Simulation summary

As2Se3 (amorphous), one He atom, static, min.-energy site, 1 cell, d(center–nearest atom) = 3.2 Å in pristine glass, min. contact d(He···As) = 3.24 Å by r2SCAN+rVV10 (remark: a learned potential made the glass) => helium partial charge from Bader analysis -0.02 e, largest single-atom displacement of the glass network 0.11 angstrom, strain energy E_strain of the host glass 0.00 eV
uncoated NiAl(110) substrate, ordered monolayer of the thiol C11H24OS (R-SH → RS* + ½ H2, R = 11-hydroxyundecyl), 4.33 molecules per square nanometre, with 1 in the computational cell by optB88-vdW on rev-vdW-DF2 geometries (remark: not checked against measurements; noisy by about 0.05 eV) => bare-substrate work function 4.92 eV
Al0.75Sc0.25N (wurtzite), Mg content 8.33% and Hf content 8.33% of cation sites, zero stress, one Al28Sc12Hf4Mg4N48 SQS supercell, best unconstrained minimum-energy path found for switching 48 f.u. by r2SCAN+rVV10 => transition-state cell volume normalised by the number of cation sites 22.42 Å³, c/a ratio at the transition state 1.267, calculated bandgap energy (at the transition state) 1.91 eV
Al7GaN8 [Cm], substitutional Li impurity at the Ga site (Li_Ga), ordered phase of the alloy by hybrid DFT (HSE06) (remark: a charge may not be stable; a further charge may be stable) => highest stable charge state 3 e
silver at the coincidence interface of iridium (111) with silicon-terminated 3C-SiC(111), substituting on the most compressed Ir site, one solute atom per 0.77 nm², matched at 4:3 surface cells, rotated by 30°, SiC strained by 1.9% and 1.9% by DFT (r2SCAN) (remark: not checked against measurements; an idealized interface, with no sites tried inside the SiC) => energy change on moving the solute from a substitutional site in bulk Ir to the segregation site 0.00 eV
the reaction C2H5* → C2H4* + H* on Ir(100) by r2SCAN+rVV10//rev-vdW-DF2 (remark: not checked against measurements) => Δ_rE for separately adsorbed species -0.70 eV
acetylacetone (enol) adsorbed on hydroxylated MgO(111), with 13.1 bridging OH per nm², coverage 1.09 per nm², intact by RPBE-D3//r2SCAN+rVV10 (remark: not checked against measurements; at best metastable, as a reacted form is lower in r2SCAN+rVV10) => ΔE_ads (negative means binding) -0.72 eV
zinc-blende indium(III) phosphide [F-43m], defect pair of a substitutional C impurity at the P site and a substitutional Se impurity at the P site (C_P–Se_P), charge 0, Cs symmetry, local vibrational mode: the 3rd highest of 3, mainly a stretch of In-C by HSE06 at r2SCAN's lattice => harmonic vibrational frequency (64-site supercell, single k-point) 519 cm^-1
amorphous Ta3N5, reaction Ta-N + NH3 → Ta-NH2 + H-N of one molecule with one Ta-N bond, at one 1.97 Å bond picked for a low transition state, with the attacked Ta bonded to 5 N, and the leaving N to 3 Ta at angles of 100° and 135° to the bond by r2SCAN+rVV10 (remark: barely checked against measurements; a learned potential made the glass; other bonds change too; probably about 0.2 eV too low, to judge by coupled cluster on molecules; the search is unsure in glasses with a metal; the attacked bond doesn't fully break) => relative TS energy ΔE_TS (w.r.t. the gas-phase reactant and guest-free glass) 0.38 eV
sinoite (disilicon dinitride oxide), O-on-N antisite defect (O_N), total magnetic moment 0 μB for q = -1 and 1 μB for q = -2, metastable configuration at q = -1 by HISS (remark: one charge is never the lowest (negative U); from an extrapolated curve; such values missed their lab check) => Franck–Condon relaxation energy in charge state -2 after a vertical transition from charge state -1 2.20 eV, Huang–Rhys factor on the q = -2 potential energy surface, starting from the q = -1 structure 62
the aqueous conversion of [VF2(OH)2(H2O)2]⁻ (octahedral, triplet) to [VF2(OH)2(H2O)]⁻ (trigonal bipyramidal, triplet), balanced by liquid water by ωB97M-V/SMD//B3LYP-D4 with 12 explicit outer waters and a learned potential's vibrations (remark: not checked against measurements; unsure by about 10 kJ/mol) => standard free energy change ΔG° at 25 °C 16.0 kJ mol⁻¹
copper [Fm-3m], interstitial Br atom (Br_i), p(Br2) = 1 bar, compound formation neglected by DFT (r2SCAN) (remark: not checked against measurements; the small cell strains the interstitial, raising its energy) => log10 of the bromine solubility (atoms per host atom) at 100 °C -78.3, log10 of the bromine solubility (atoms per host atom) at 400 °C -44.9, log10 of the bromine solubility (atoms per host atom) at 800 °C -29.2
Ga substituting for one Ti atom at a depth of 0.8 Å in Si/Ti-terminated TiSi(210), setting with a > c > b by BEEF-vdW on rescaled rev-vdW-DF2 geometries (remark: the same calculation in rev-vdW-DF2 missed its lab check on pure metals) => energy change on replacing one titanium atom with gallium drawn from gaseous GaH3 less 3/2 H2, the removed atom going to solid titanium 0.83 eV, E_seg (vs. equivalent site 5.1 Å deep, negative when this site is preferred) -1.39 eV
amorphous phase of In-Ga-Zn-O with 2:3:1 cation stoichiometry, H atom (of a hydroxyl; nearest O at 0.980 and 2.02 Å; its O has Ga at 1.85 Å (which has 4 O), Zn at 2.11 Å (5 O)) at interstitial H (charge -1; as a hydroxyl; nearest metals Ga at 2.3 Å, Zn at 2.5 Å, Zn at 2.8 Å, Ga at 2.9 Å and In at 2.9 Å) by HSE06 on r2SCAN geometries (remark: such values missed their lab check, which had only other elements; a learned potential made the glass; it may ionize in a larger cell; metals trap two of the electrons, and in HSE06 such forms are almost never as stable as charge +1) => ²H C_Q 0.254 MHz, quadrupolar asymmetry 0.05
gaseous MnEt(CO)4, name: tetracarbonyl(ethyl)manganese by G0W0@ωB97X-D3(BJ)//ωB97X-D3(BJ) (remark: not checked against measurements) => binding energy of the occupied level numbered 13 from the HOMO, degenerate sets counted once 16.1 eV, binding energy of the occupied level numbered 14 from the HOMO, degenerate sets counted once 16.2 eV, binding energy of the occupied level numbered 15 from the HOMO, degenerate sets counted once 16.5 eV, binding energy of the occupied level numbered 16 from the HOMO, degenerate sets counted once 16.8 eV, binding energy of the occupied level numbered 17 from the HOMO, degenerate sets counted once 18.6 eV, binding energy of the occupied level numbered 18 from the HOMO, degenerate sets counted once 19.1 eV
amorphous In-Ga-Zn oxide (In:Ga:Zn = 1:4:1), O atom (bonded to 2 Ga and 1 Zn; 3.31 Å from the defect) at an O vacancy holding two H (charge +2; as one H on metal and a hydroxyl; the missing O was bonded to 3 Ga; nearest metals Ga at 1.5 Å, Zn at 2.9 Å, Ga at 3.0 Å, Ga at 3.0 Å and Ga at 3.0 Å) by HSE06 on r2SCAN geometries (remark: such values missed their lab check; a learned potential made the glass; includes a lasting rearrangement of the glass) => ¹⁷O NMR quadrupolar coupling parameter C_Q 5.66 MHz
one Pt atom on free-standing pristine monolayer 1T-HfSe2, at its deepest site by r2SCAN+rVV10 => atom-to-midplane distance of the sheet 1.85 angstrom, Pt Bader charge -0.47 e, Hirshfeld moment on Pt 0.00 μ_B, total spin magnetic moment 0.0 μ_B, closest Pt–Se distance 2.44 angstrom, closest Pt–Hf distance 2.81 angstrom
CuAu-I ordered GaInAs2, defect pair of an In vacancy defect and an interstitial H atom (Vac_In–H_i), In and Ga in alternate (001) planes (the real alloy is mostly random), charge -2, Cs symmetry, local vibrational mode: the highest of 3, mainly a stretch of As-H by HSE06 at r2SCAN's lattice => harmonic vibrational frequency (64-site supercell, single k-point) 2187 cm^-1
gas-phase reaction between SiHCl3 and GeH2 yielding the insertion product GeH2ClSiHCl2 by PBE0-D3(BJ)//ωB97X-D3(BJ) => enthalpy of reaction at 298 K -159.4 kJ mol⁻¹
gas-phase ligand exchange Ir(acac)(cod) + SiH(CH3)3 → IrH(cod) + Si(CH3)3(OC(CH3)(CHC(CH3)(O))), acac: acetylacetonate, cod: 1,5-cyclooctadiene by r2SCAN-D4//ωB97X-D3(BJ) (remark: not checked against measurements) => enthalpy of reaction at 298 K 150.3 kJ mol⁻¹
a-InGaO (In:Ga = 2:1), O atom (bonded to 2 In and 1 Ga; 3.04 Å from the defect) at an O vacancy holding one H (charge -1; as H on metal; the missing O was bonded to 1 In and 2 Ga; nearest metals Ga at 1.8 Å, Ga at 2.0 Å, In at 2.4 Å, Ga at 2.8 Å and In at 3.1 Å) by LAK on r2SCAN geometries (remark: such values missed their lab check; a learned potential made the glass; it may ionize in a larger cell; metals trap two of the electrons, and in HSE06 such forms are almost never as stable as charge +1; the sign means little, as η is near 1) => ¹⁷O NMR quadrupolar coupling parameter C_Q 4.69 MHz
[WO(C7H4O3)(OH)2(H2O)] in aqueous solution, octahedral, singlet, ligand bound by 1 carboxyl O and 1 phenolic O; ligand, in any protonation state: salicylate by B3LYP-D4/C-PCM with 12 explicit outer waters => ⟨r(W–O_phenolic)⟩ 1.989 angstrom, average distance from tungsten to the coordinated carboxyl oxygen 2.050 angstrom, W–oxo bond length (avg.) 1.730 angstrom, mean W–O(hydroxido) bond length 1.859 angstrom, mean tungsten–oxygen distance for inner-sphere water ligands 2.258 angstrom, number of solute–outer water hydrogen bonds with the solute as donor 4
CH3CHOH/Ru(0001) precovered with dmpd at a density of 1.3 nm⁻², 1.59 nm² cell, dmpd: 2,4-dimethylpentadienyl by rev-vdW-DF2 (remark: this method missed its lab check on clean surfaces; the clean surface's cell may differ in width) => adsorption energy difference from the bare surface (positive if weaker) 0.13 eV
thermal ALD of TiAl on Al-terminated γ-TiAl(110) from Ti(N(CH3)2)3Cp, then Al(N(CH3)2)3, then H2, doses: 10 Pa for 2 s then 100 Pa for 10 s then 100 Pa for 10 s, with 5 s purges by a mean-field microkinetic model on rev-vdW-DF2 (worse than guessing on published processes) (remark: this model missed its lab check; the model has no sink for the precursor's carbon, so any that stays limits growth; saturation is unsure, as dense layers rebuild the surface; no growth of TiAl, with solid TiC favoured; that may be false, as this functional puts deposition too far uphill; not yet steady) => net Al GPC at 300 °C -0.016 atoms/nm²